First-principles data

Formula; Case; Method; Remark; Result
GaN(10-10), otherwise clean, with a single Si in the closest top site of the same kind not bonded to the site; "reaction NH3(g) + CH3* → NH2* + CH4(g) (exchange with a surface group; the molecule's H atom bonds to the surface group's C atom, and the rest of the molecule stays on the surface) at a surface Ga atom, H on an adjacent N, 1.32 nm² surface cell"; r²SCAN+rVV10; its electronic state is in doubt; "transition-state Bader charge of the reacting Ga atom 1.65 e; transition-state Bader charge of the reacting C atom -0.47 e; transition-state Bader charge of the reacting N atom -1.50 e; transition-state Bader charge of the reacting H atom 0.37 e"
clean GaAs(110); reaction H2S → SH* + H* (dissociative adsorption), slab model with a 1.35 nm² lateral cell; r²SCAN+rVV10; -; "transition-state Bader charge of the reacting Ga atom 0.84 e; transition-state Bader charge of the reacting As atom -0.61 e; transition-state Bader charge of the reacting S atom -0.34 e; transition-state Bader charge of the reacting H atom 0.08 e"